With HSE06, we obtain for RbPO3 [Pbcm] a computed energy band gap of 7.2 eV.